r²SCAN run on ScAlSi [Pnma, #62] finished: Re(ε) at 633 nm = 0.89, optical dielectric constant (imaginary part, 633 nm) = 22
r²SCAN run on LaMgPt₄ [F4̄3m, #216] finished: Re(ε) at 633 nm = 0.86, optical dielectric constant (imaginary part, 633 nm) = 20
r²SCAN run on CuAuO₂ [P6₃/mmc, #194] finished: Re(ε) at 633 nm = 2.2, optical dielectric constant (imaginary part, 633 nm) = 7.7
r²SCAN run on Mg₂AuBi [P4/mmm, #123] finished: Re(ε) at 633 nm = -21, optical dielectric constant (imaginary part, 633 nm) = 11
r²SCAN run on Ti4NbIr5 [P4/mmm] finished: Re(ε) at 633 nm = 15, optical dielectric constant (imaginary part, 633 nm) = 29
r2SCAN+rVV10 run on LaZrSb₂ [R3̄m, #166] finished: Re(ε) at 633 nm = 6.7, optical dielectric constant (imaginary part, 633 nm) = 12
r2SCAN+rVV10 run on La₃Au₂As₄ [C2/m, #12] finished: Re(ε) at 633 nm = 10, optical dielectric constant (imaginary part, 633 nm) = 16
r²SCAN run on ZrMn₂ [R3̄m, #166] finished: Re(ε) at 633 nm = 0.82, optical dielectric constant (imaginary part, 633 nm) = 24
r²SCAN run on YRh₂IrC [P4/mmm, #123] finished: Re(ε) at 633 nm = 12, optical dielectric constant (imaginary part, 633 nm) = 27
r2SCAN+rVV10 run on As₂TeSe₆ [C2/m, #12] finished: Re(ε) at 633 nm = 21, optical dielectric constant (imaginary part, 633 nm) = 6.6
r²SCAN run on Ni₈Sb [I4/mmm, #139] finished: Re(ε) at 633 nm = -11, optical dielectric constant (imaginary part, 633 nm) = 19
r²SCAN run on ScCu₆Ga₆ [Immm, #71] finished: Re(ε) at 633 nm = -1.6, optical dielectric constant (imaginary part, 633 nm) = 24